- lithium tantalum oxide Li₂TaO₃ (space group C2/m, no. 12): HSE06+SOC ratio of electrical conductivity to relaxation time at 900 K without doping 0.0012 ×10¹⁸ per Ω m s
- cesium potassium palladium fluoride CsK₂PdF₅ (space group P4/mbm, no. 127), holes: HSE06+SOC (remark: The holes are so heavy that they may hop rather than move in bands, which the calculation assumes) maximum power factor divided by relaxation time at room temperature 5.1 ×10¹⁰ W/(m K² s), maximum power factor divided by relaxation time at 600 K 3.5 ×10¹⁰ W/(m K² s), maximum power factor divided by relaxation time at 900 K 2.8 ×10¹⁰ W/(m K² s)
- barium thulium ruthenium oxide Ba₂TmRuO₆ (space group Fm3̄m, no. 225), at a temperature of 600 K: DFT-r2SCAN 50% quantile of the κL-weighted phonon frequency distribution 74 cm⁻¹, 90% quantile of the κL-weighted phonon frequency distribution 191 cm⁻¹
- palladium vanadium oxide PdV₂O₆ (space group C2/c, no. 15), at a temperature of 600 K: DFT-r2SCAN 50% quantile of the κL-weighted phonon frequency distribution 71 cm⁻¹, 90% quantile of the κL-weighted phonon frequency distribution 691 cm⁻¹